- MoAlOCl4 in C2/m: r2SCAN+rVV10 average Al-site bond length (8 nearest neighbors) 2.962 Å
- AlTaO4 (aluminum tantalate) in C2/c, No. 15: PBEsol average Al-site bond length (8 nearest neighbors) 2.190 Å